Simulation summary

C3F5AuClN (P21/m) | r²SCAN+D3(BJ) | E_form -1.02 eV/atom